| crystal | symmetry | theory | remark | result |
|---|---|---|---|---|
| Bi₂FeO₅ | Pmc2₁, no. 26 | r2SCAN+U | the magnetic order is undecided | net magnetic moment μ 0.27 μB/atom |
| GeTeS | I2₁2₁2₁, no. 24 | r2SCAN+rVV10 | - | ΔH_f -0.19 eV per atom |